Crystal; Space group; Case; Functional; Remark; Result
cubic UAuCu4; F-43m, cubic; zinc atom occupying a copper lattice site (Zn_Cu), 6.25% Zn doping; HSE; not the ground state; "mean density of states in a window of roughly ±0.4 eV centred on EF 0.355 states/eV per atom; DOS spin polarization near EF -5.02 %; M_tot per cell 9.073 μ_B; largest local magnetic moment (spin contribution) 1.997 μ_B"
tetragonal YSc3Cu4; P4/mmm, tetragonal; hafnium atom occupying a scandium lattice site (Hf_Sc) (site 1 of 3), substitution level 1/12; r²SCAN; -; mean density of states in a window of roughly ±0.4 eV centred on EF 0.701 states/eV per atom
monoclinic HfTiS2Se2; P2/m, monoclinic; antimony atom occupying a titanium lattice site (Sb_Ti), substitution level 1/4; DFT-LDA; -; mean density of states in a window of roughly ±0.4 eV centred on EF 0.266 states/eV per atom
Ta3MoC2; P3m1; neutral C vacancy (next to 3 Mo and 3 Ta), 24-atom cell; r²SCAN; -; mean density of states in a window of roughly ±0.4 eV centred on EF 0.464 states/eV per atom
orthorhombic Mg2CuNiGe2; Ibam, orthorhombic; -; r2SCAN+rVV10; -; mean density of states in a window of roughly ±0.4 eV centred on EF 0.429 states/eV per atom
Au5Sn; R32; Ga substituting for Au (next to 9 Au and 3 Sn), 1 in 20; r²SCAN; doubtful; mean density of states in a window of roughly ±0.4 eV centred on EF 0.263 states/eV per atom
tetragonal TiRu2NiAl2; P4mm, tetragonal; cadmium atom occupying an aluminum lattice site (Cd_Al) (next to 5 Al, 4 Ni, 4 Ru and 1 Ti), substitution level 1/8; r²SCAN; -; mean density of states in a window of roughly ±0.4 eV centred on EF 0.416 states/eV per atom
tetragonal MgRu2Ge2; P4/mbm, tetragonal; neutral ruthenium on the magnesium site (Ru_Mg), 30 atoms per supercell; optB88-vdW; -; mean density of states in a window of roughly ±0.4 eV centred on EF 0.460 states/eV per atom
monoclinic Ti5Co6Cu; C2/m, monoclinic; neutral cobalt vacancy (V_Co) (14-fold site), 24 atoms per supercell; MS-PBEl; -; mean density of states in a window of roughly ±0.4 eV centred on EF 0.762 states/eV per atom
orthorhombic TiHf2NbO8; Cmm2, orthorhombic; neutral niobium on the hafnium site (Nb_Hf) (site 1 of 2), 24 atoms per supercell; GGA-PBEsol; -; "mean density of states in a window of roughly ±0.4 eV centred on EF 0.387 states/eV per atom; DOS spin polarization near EF 19.35 %; M_tot per cell 0.895 μ_B; largest local magnetic moment (spin contribution) 0.284 μ_B"
trigonal TaWS2Se2; P3m1, trigonal; neutral sulfur on the tungsten site (S_W), 24 atoms per supercell; MS-B86bl; -; mean density of states in a window of roughly ±0.4 eV centred on EF 0.517 states/eV per atom
1T-TiTe2; P-3m1; -; mBEEF; -; mean density of states in a window of roughly ±0.4 eV centred on EF 0.455 states/eV per atom
hexagonal Zr3TiWSi3; P-6c2, hexagonal; -; mBEEF; -; mean density of states in a window of roughly ±0.4 eV centred on EF 0.568 states/eV per atom
tetragonal PaP2; P4/nmm, tetragonal; -; GGA-PBEsol; -; mean density of states in a window of roughly ±0.4 eV centred on EF 0.667 states/eV per atom
orthorhombic Y6Zn5Sn; Immm, orthorhombic; neutral boron in an interstitial position (B_i), 24 atoms per supercell; HSE; -; mean density of states in a window of roughly ±0.4 eV centred on EF 0.520 states/eV per atom
cubic Ir2Si; Fm-3m, cubic; lead atom occupying a silicon lattice site (Pb_Si), substitution level 1/8; LDA (VWN); -; mean density of states in a window of roughly ±0.4 eV centred on EF 0.858 states/eV per atom
tetragonal Sr2Pt3PdAl4; P-4m2, tetragonal; neutral aluminum vacancy (V_Al) (site 1 of 3), 30 atoms per supercell; HSE; -; mean density of states in a window of roughly ±0.4 eV centred on EF 0.374 states/eV per atom
TaWS3Te; P1; neutral Te-on-Ta antisite (6-fold site), 24-atom cell; rVV10; -; mean density of states in a window of roughly ±0.4 eV centred on EF 0.410 states/eV per atom
orthorhombic Pt4NiCu11; Fmmm, orthorhombic; -; AM05; -; mean density of states in a window of roughly ±0.4 eV centred on EF 0.660 states/eV per atom
rhombohedral Hf2V3Pt; R-3m, rhombohedral; -; DFT-LDA; -; mean density of states in a window of roughly ±0.4 eV centred on EF 0.915 states/eV per atom
orthorhombic Hf5ZrAl2C2; Amm2, orthorhombic; -; HSE12s; -; mean density of states in a window of roughly ±0.4 eV centred on EF 0.439 states/eV per atom
orthorhombic V3Co4Ga; Fmmm, orthorhombic; -; r²SCAN; doubtful; mean density of states in a window of roughly ±0.4 eV centred on EF 0.599 states/eV per atom
orthorhombic Si2CGe; Pmc21, orthorhombic; neutral silicon vacancy (V_Si) (site 4 of 4), 32 atoms per supercell; HSE; -; mean density of states in a window of roughly ±0.4 eV centred on EF 0.167 states/eV per atom
cubic Co3Al3Si4; Im-3m, cubic; -; HSE; -; mean density of states in a window of roughly ±0.4 eV centred on EF 0.223 states/eV per atom
tetragonal HfCuSn; I4/mmm, tetragonal; -; WC; -; mean density of states in a window of roughly ±0.4 eV centred on EF 0.379 states/eV per atom
orthorhombic SrAg2Al2; Cmme, orthorhombic; tin atom occupying an aluminum lattice site (Sn_Al) (4-fold site), substitution level 1/12; GGA-PBEsol; -; mean density of states in a window of roughly ±0.4 eV centred on EF 0.475 states/eV per atom
tetragonal FePt2Ni; P4/mmm, tetragonal; iridium atom occupying a nickel lattice site (Ir_Ni), substitution level 1/8; GGA-PBEsol; -; "mean density of states in a window of roughly ±0.4 eV centred on EF 0.997 states/eV per atom; DOS spin polarization near EF -45.82 %; M_tot per cell 36.35 μ_B; largest local magnetic moment (spin contribution) 3.145 μ_B"
rhombohedral VMnCo4Ga2; R-3m, rhombohedral; neutral cobalt on the vanadium site (Co_V), 32 atoms per supercell; GGA-PBEsol; -; "mean density of states in a window of roughly ±0.4 eV centred on EF 0.663 states/eV per atom; DOS spin polarization near EF 27.89 %; M_tot per cell 25.59 μ_B; largest local magnetic moment (spin contribution) 2.909 μ_B"
tetragonal YZnIn6; P4/mmm, tetragonal; -; HSE; -; mean density of states in a window of roughly ±0.4 eV centred on EF 0.418 states/eV per atom
monoclinic NiAg2CuO4; P2/m, monoclinic; magnesium atom occupying a nickel lattice site (Mg_Ni), substitution level 1/4; r²SCAN; doubtful; "mean density of states in a window of roughly ±0.4 eV centred on EF 0.207 states/eV per atom; DOS spin polarization near EF -74.90 %; M_tot per cell 6 μ_B; largest local magnetic moment (spin contribution) 1.064 μ_B"
Zr3TaSe8; -; phosphorus atom occupying a selenium lattice site (P_Se) (site 4 of 4) in a sheet, 12.5% P doping; WC; -; mean density of states in a window of roughly ±0.4 eV centred on EF 0.194 states/eV per atom
rhombohedral Pd3CuO6; R3, rhombohedral; neutral copper on the palladium site (Cu_Pd) (site 1 of 3), 40 atoms per supercell; r²SCAN; -; mean density of states in a window of roughly ±0.4 eV centred on EF 0.549 states/eV per atom